Simulation summary

[GLLB-SC] GeSb2STe3, 2D sheet, uniaxial strain of -3% in the sheet plane, transverse to the shortest primitive vector (remark: doubtful: the k-points may have missed a band edge, or a crossing of bands): reciprocal of the direction-averaged inverse hole effective mass = 0.245 m₀
[PBEsol] SnSSe, 2D sheet, +2.4% uniaxial strain along the shortest lattice vector, other dimensions fixed: reciprocal of the direction-averaged inverse hole effective mass = 0.357 m₀, energy difference ΔE with respect to the unstrained lattice = 4.545 meV/atom, in-plane uniaxial stress (+ tensile, − compressive) = 1.498 N/m
[r2SCAN] rutile germanium dioxide, pressure: 3 GPa: reciprocal of the direction-averaged inverse hole effective mass = 1.296 m₀
[optB86b-vdW] sodium scandium hafnium oxide (NaScHf2O6) [#121], pressure: 8 GPa: reciprocal of the direction-averaged inverse hole effective mass = 1.221 m₀
[GLLB-SC] NaPF6 (sodium hexafluorophosphate) [#225] (remark: doubtful: the pseudopotential, basis or grid may have caused an error): reciprocal of the direction-averaged inverse hole effective mass = 3.212 m₀
[AM05] AgTlS [Pnma]: reciprocal of the direction-averaged inverse hole effective mass = 1.029 m₀
[SCAN] BiSbS3 [#26] (remark: doubtful): reciprocal of the direction-averaged inverse hole effective mass = 0.648 m₀
[r2SCAN] CsNbO3 (cesium niobate) [#160] (remark: doubtful): reciprocal of the direction-averaged inverse hole effective mass = 2.404 m₀